Calculated properties

Crystal & Symmetry & System & Functional & Remark & Result \\
\hline
quartz-type GeO₂ & - & substitutional S impurity at the O site, spin state with total moment 0 μB for defect charge +2 and 1 μB for defect charge +1, metastable form of the defect at charge +1 & HISS & it has rearranged away from the named sites; the same atoms are lower as another defect; such values missed their lab check & emission linewidth at 0 K for electron capture by the +2 charge state 0.47 eV; emission bandwidth at 0 K for hole capture by a center of charge +1 0.47 eV \\
2H-AlN & - & substitutional Sb impurity at the N site, N↑ − N↓ equivalent to 0 μB at q = +6 and 1 μB at q = +5 & HISS & one charge is never the lowest (negative U); an unsure charge correction; such values missed their lab check & emission linewidth at 0 K for electron capture by the +6 charge state 0.55 eV \\
monoclinic Ga₂O₃ & - & substitutional Mo impurity at the Ga site, Ga sublattice position coordinated by 6 O atoms, mean separation 2.00 Å, total spin magnetization 0 μB (charge state +3), 1 μB (charge state +2), metastable state of the +3 defect & DD-r2SCAN & such values missed their lab check & emission linewidth at 0 K for electron capture by the +3 charge state 0.54 eV \\
monoclinic HfO₂ & P2₁/c & W–vacancy defect pair (W_Hf–V_O), on O bonded to 3 Hf at 2.08 Å on average, magnetization 2 μB per cell at charge -2 and 1 μB per cell at charge -3 & HISS & the spin is unsure; the host also self-traps holes; such values missed their lab check & emission bandwidth at 0 K for hole capture by a center of charge -3 0.47 eV \\
β-Si₃N₄ & P6₃/m & C–Ti defect pair (C_Si–Ti_Si), spin state with total moment 0 μB for defect charge 0 and 1 μB for defect charge -1, metastable form of the defect at charge -1 & r2SCAN & such values missed their lab check & emission linewidth at 0 K for electron capture by the 0 charge state 0.54 eV; emission bandwidth at 0 K for hole capture by a center of charge -1 0.55 eV \\
zinc-blende GaAs & F-43m & As on Ga's site next to interstitial H, net spin 0 μB at charge +1 and 1 μB at charge 0, in a metastable form at charge +1 & r2SCAN & one charge is never the lowest (negative U); such values missed their lab check & emission linewidth at 0 K for electron capture by the +1 charge state 0.12 eV; emission bandwidth at 0 K for hole capture by a center of charge 0 0.11 eV \\
diamond cubic Si & Fd-3m & Ge on Si's site next to S on Si's site, net spin 0 μB at charge +2 and 1 μB at charge +1 & HSE06 & such values missed their lab check & emission linewidth at 0 K for electron capture by the +2 charge state 0.04 eV; emission bandwidth at 0 K for hole capture by a center of charge +1 0.12 eV \\
HfZrO₄ & Pc & substitutional Au impurity at the Hf site, N↑ − N↓ equivalent to 0 μB at q = -1 and 1 μB at q = -2 & HISS & the host also self-traps holes; such values missed their lab check & emission bandwidth at 0 K for hole capture by a center of charge -2 0.62 eV \\
4H-SiC & - & Mg–Ti defect pair (Mg_Si–Ti_Si), Si(k) and Si(k) sites, total magnetization 1 μ_B (q = -1) and 0 μ_B (q = -2) & r2SCAN & such values missed their lab check & emission linewidth at 0 K for electron capture by the -1 charge state 0.39 eV; emission bandwidth at 0 K for hole capture by a center of charge -2 0.29 eV \\
monoclinic ZrO₂ & P2₁/c & substitutional Sb impurity at the Zr site, N↑ − N↓ equivalent to 1 μB at q = 0 and 0 μB at q = -1 & DD-r2SCAN & one charge is never the lowest (negative U); the host also self-traps holes; such values missed their lab check & emission bandwidth at 0 K for hole capture by a center of charge -1 0.53 eV \\
CuAu-I ordered InGaAs₂ & - & substitutional Ru impurity at the Ga site, N↑ − N↓ equivalent to 0 μB at q = +1 and 1 μB at q = 0 & DD-r2SCAN & such values missed their lab check & emission bandwidth at 0 K for hole capture by a center of charge 0 0.12 eV \\
zinc-blende InP & F-43m & interstitial P, net spin 1 μB at charge 0 and 0 μB at charge -1 & HSE06 & such values missed their lab check & emission bandwidth at 0 K for hole capture by a center of charge -1 0.13 eV \\